[r2SCAN+U+rVV10] FeRb₂Cl₄ (I4/mmm): calculated band gap = 3.3 eV